BiNaCs2Cl6 in R-3 / r2SCAN+rVV10 / band centre from the valence band top (filled shells, Cl 3p) -1.51 eV
PdMoHf4 in P4/mmm / r²SCAN / absorption of a small sphere in water (400 to 700 nm) 13 μm²/μm³ / absorption of a small sphere in water (700 to 1350 nm) 5.4 μm²/μm³
V4Ti2Si3C3 in C2/c / r²SCAN / reflectance (450 nm) 42 % / reflectance (550 nm) 48 % / reflectance (633 nm) 47 % / reflectance (650 nm) 47 %
Mn2Na2OSe2 in I4/mmm / r²SCAN / Neel temperature 170 K / mean field temperature 392 K / Curie Weiss temperature -749 K / magnon bandwidth 41 meV / fastest magnon speed 10 km/s
Cs3Sb2Br6Cl3 in P-3m1 / r2SCAN+rVV10 / energy above hull 0.0 meV/atom / cohesive energy 2.96 eV/atom / density 4.19 g/cm³ / formation energy with spin-orbit coupling -1.468 eV/atom
CdThMo3O12 in P63/m / r²SCAN / electron effective mass 5.30 electron masses
WMo3Se4S4 in P3m1 / r2SCAN+rVV10 / elastic constant (C11) 214 GPa / elastic constant (C12) 52.0 GPa / elastic constant (C13) 10.8 GPa / elastic constant (C33) 48.8 GPa / elastic constant (C44) 15.6 GPa / elastic constant (C14) 0.0 GPa
NpRbCl2F6 in Immm / r2SCAN+rVV10 / mean Bader basin volume (Rb) 25.8 Å³ / mean Bader basin volume (Np) 15.2 Å³ / mean Bader basin volume (Cl) 27.5 Å³ / mean Bader basin volume (F) 17.6 Å³
Sn4BiGd3O14 in R-3m / r²SCAN / magnetisation 0.28 T
VNb3S6 in P6_322 / HSE06 / calculated least direct gap 0.17 eV
PuSb2 in Cmce / r2SCAN+rVV10 / band centre from the Fermi level (filled shells, Sb 5p) -2.50 eV
Ag4Ba2Sb3As in P-4m2 / r2SCAN+rVV10 / states at Fermi level with spin-orbit coupling 0.36 per eV per atom